Calculated properties

Compound  Method  Remark  Theoretical slab gap [eV]
amorphous SiO2/largely crystalline HfO2 with a mixed oxide layer of 75% Ge and 25% In  r2SCAN with HSE06's opening  a learned potential made the glass  4.482